Calculated properties

At the GGA-PBE level, ordered Ge0.25Si0.75O2 (space group C2/m) shows a shortest Ge–neighbor distance in the first coordination shell of 1.873 Å and a first-shell Ge bond distance (max.) of 1.928 Å.

According to GGA-PBEsol, Ni3TaGeSi3 (space group Pm) has a shortest Ge–neighbor distance in the first coordination shell of 2.443 Å and a first-shell Ge bond distance (max.) of 2.901 Å.

At the GGA-PBEsol level, Si2GeO6 (space group C2) (+1.5% biaxial strain in the (001) plane) (remark: doubtful) shows a shortest Ge–neighbor distance in the first coordination shell of 1.758 Å and a first-shell Ge bond distance (max.) of 1.760 Å.

At the GGA-PBEsol level, clinopyroxene MgGeO3 (space group C2/c) (+3.6% uniaxial strain parallel to [001]) (remark: doubtful) shows a shortest Ge–neighbor distance in the first coordination shell of 1.718 Å.

According to r2SCAN meta-GGA, Sn3Ge4Te7 (space group C2/m) has a shortest Ge–neighbor distance in the first coordination shell of 2.967 Å and a first-shell Ge bond distance (max.) of 3.093 Å.

According to GGA-PBEsol, Pt3Zn3Ge2 (platinum zinc germanide) (space group Pm) has a shortest Ge–neighbor distance in the first coordination shell of 2.513 Å and a first-shell Ge bond distance (max.) of 2.712 Å.

At the GGA-PBEsol level, PtPdGeSi (space group Pm) shows a shortest Ge–neighbor distance in the first coordination shell of 2.483 Å and a first-shell Ge bond distance (max.) of 2.932 Å.

At the rev-vdW-DF2 level, Pb5Ge3O8 (space group Cm) shows a shortest Ge–neighbor distance in the first coordination shell of 1.896 Å and a first-shell Ge bond distance (max.) of 1.966 Å.

According to GGA-PBEsol, La2Mn3Ir3Ge4 (lanthanum manganese iridium germanide) (space group P2/m) has a shortest Ge–neighbor distance in the first coordination shell of 2.446 Å and a first-shell Ge bond distance (max.) of 2.539 Å.

At the GGA-PBE level, GeSiN2O (space group Cm) (biaxially strained by -1.6% in the (100) plane) (remark: doubtful) shows a shortest Ge–neighbor distance in the first coordination shell of 1.786 Å.

At the GGA-PBE level, ordered Ge0.25Si0.75 (space group P21/m) shows a shortest Ge–neighbor distance in the first coordination shell of 2.400 Å and a first-shell Ge bond distance (max.) of 2.441 Å.

According to r2SCAN meta-GGA, Zn2SiGeP4 (space group Pc) has a shortest Ge–neighbor distance in the first coordination shell of 2.313 Å and a first-shell Ge bond distance (max.) of 2.345 Å.

At the GGA-PBE level, ordered Sn0.5Ge0.25Si0.25 (space group Pm) shows a shortest Ge–neighbor distance in the first coordination shell of 2.494 Å and a first-shell Ge bond distance (max.) of 2.727 Å.

At the GGA-PBE level, Ge2Sb2Te5 (space group Cm) shows a shortest Ge–neighbor distance in the first coordination shell of 2.741 Å and a first-shell Ge bond distance (max.) of 3.386 Å.

According to GGA-PBE, ordered Ge2.5Si0.5N4 (space group Pm) has a shortest Ge–neighbor distance in the first coordination shell of 1.845 Å and a first-shell Ge bond distance (max.) of 1.896 Å.

At the GGA-PBEsol level, RbCsGe2Cl6 (space group Pm) shows a shortest Ge–neighbor distance in the first coordination shell of 2.328 Å and a first-shell Ge bond distance (max.) of 2.339 Å.